GaN (gallium nitride), W$_\text{Ga}$ defect, charge +2, spin 1/2, about Cs symmetry, nucleus: Ga with 4 N at 1.92 to 2.00 Å, 3.27 Å from the atom with the most spin, mean of 2 alike by HSE06 (remark: the isotropic part lacks core polarization) -> isotropic hf interaction constant a of ⁶⁹Ga 107 MHz, ⁶⁹Ga anisotropic hyperfine parameter b (A∥ = a + 2b) 6.72 MHz
beta-gallium oxide in #12, Ca$_\text{Ga}$-Cl$_\text{O}$, charge +1, spin 1/2, on the O site with 3 Ga at a mean 1.91 Å and the Ga site with 6 O at a mean 2.00 Å, about C1 symmetry, nucleus: Ga with 4 O at 1.83 to 1.87 Å, 4.32 Å from the atom with the most spin by PBEsol on HSE06 geometries (remark: the isotropic part lacks core polarization) -> isotropic hf interaction constant a of ⁶⁹Ga -8.22 MHz, ⁶⁹Ga anisotropic hyperfine parameter b (A∥ = a + 2b) 1.30 MHz